Calculated properties

According to HSE06+D3, a sheet of AlSCl in P3m1 (1 layer) has a computed band gap of 4.78 eV.
According to HSE06 hybrid DFT, Al2ZnAu8 in P-1 (remark: doubtful: it includes the strain energy of another functional's geometry) has a formation energy of -0.24 eV per atom.
According to DFT (PBEsol), TiWSi2C4 in P3m1 has a formation energy of 0.04 eV per atom.
According to SCAN, Te substituting for Sb in Ga2Al2P3Sb in Pm (1 in 4) has a computed widest gap near the Fermi level of 0.844 eV and a computed gap between filled and empty levels of 0.000 eV.
At the AK13 level, H_O (site 3 of 6) in Pt2CuCa7O12 in C2 (1 in 24) shows a net spin moment of the cell of 1 μB and a largest spin moment on one atom of 0.560 μB.
At the BEEF-vdW level, a (10-10) film of RbVBr3 (about 13 Å thick) shows a largest spin moment on one atom of 2.643 μB.
At the SG4 level, neutral Vac_Ga (site 2 of 3) in Ga5In2As2Sb5 in Imm2 (28-atom cell) shows a computed gap between filled and empty levels of 0.000 eV.
At the r2SCAN meta-GGA level, neutral Vac_Se (site 1 of 3) in Pb7S2Se5 in C2/m (42-atom cell, from the pure elements) shows a formation energy of 2.55 eV.
According to DFT (PBEsol), Pd_Nb in A15 IrNb3 (1 in 24) has a density of states within about 0.4 eV of the Fermi level of 0.775 states/eV per atom.
At the HSE06 hybrid DFT level, ZrPbSc2O6 in R3 shows a computed widest gap near the Fermi level of 4.353 eV and a computed gap between filled and empty levels of 4.353 eV.
At the PET-OMAD-S (machine-learned potential) level, AlRu3Ta4 in P4/mmm shows an elastic constant C44 of 92.90 GPa, a Poisson's ratio (Hill average) of 0.330, a longitudinal speed of sound in a polycrystal of 4.820 km/s, a transverse speed of sound in a polycrystal of 2.430 km/s and an elastic Debye temperature of 323.5 K.
According to revPBE0, Ga_Hg (site 2 of 2) in HgCdMgS3 in P3m1 (1 in 6) (remark: doubtful: the k-mesh, or the interpolation on it, may be too coarse) has a computed widest gap near the Fermi level of 0.756 eV, a net spin moment of the cell of 0.000 μB and a largest spin moment on one atom of 0.000 μB.
According to HSE06 hybrid DFT, the (10-10) surface of La3RhNi2Sn3 in P-62m (12.8 Å film) (remark: doubtful: it includes the strain energy of another functional's geometry) has a surface energy of 1.13 J/m².
At the r2SCAN+SOC level, the (100) surface plane of gersdorffite-Pca21 (nickel sulfarsenide) (8.4 Å film) shows a computed band gap of 0.00 eV.
According to HSE06 hybrid DFT, CdNa2SiSe3S in Cm has a volume of 23.5 Å³ per atom.
According to r2SCAN meta-GGA, Li3Tl2Br5 in C2/m has a mean electron effective mass of 0.63 electron masses.
According to DFT-LDA, a (001)-oriented InMgSr3 surface in Cmcm (11.5 Å film) has a work function of 1.96 eV.
According to DFT (PBEsol), a (100)-oriented InPd2U2 surface in P4/mbm (3.7 Å film) has a work function of 3.65 eV.
At the r2SCAN+SOC level, Au_Rh (site 2 of 2) in Rh6NbHf in P-6m2 (1 in 18) shows a substitution energy of 0.31 eV.
According to DFT (PBEsol), Cd2BaLi2Ge2 in R-3m has a computed band gap of 0.00 eV.
At the HSE06 hybrid DFT level, a (110)-oriented AuRhZr surface in I4mm (12.1 Å film) shows a density of states within about 0.2 eV of the Fermi level of 0.356 states/eV per atom.
At the HSE06 hybrid DFT level, a (010)-oriented Al3Au2IrZrHf2 surface in Amm2 (17.5 Å film) shows a density of states within about 0.2 eV of the Fermi level of 0.379 states/eV per atom.
At the vdW-DF-cx level, a (010)-oriented RuTi2 surface in Cmcm (19.8 Å film) shows a computed band gap of 0.00 eV.
According to r2SCAN meta-GGA, Zn2Hg2Se3Te in R3m has a lattice constant a of 4.239 Å and a lattice constant c of 42.21 Å.